Within PBEsol, 21R-SiC is found to have a relative energy E_rel vs. the P63mc (form 1) polymorph of -0.10 meV atom⁻¹.
Within r2SCAN, zinc-blende ZnS [F-43m] is found to have a relative energy E_rel vs. the P63mc (form 1) polymorph of -0.53 meV atom⁻¹.